Calculated properties

Compound & Space group & System & Method & Cleaving energy [J m-2] \\
\hline
Al2B4N5P & R3, no. 146 & 2D sheet, N = 2 layers & PET-MAD-S 1.6+D3(BJ) (machine-learned potential) & 0.40 \\
scandium oxybromide & Pmmn, no. 59 & 2D sheet, N = 2 layers & rVV10 & 0.28 \\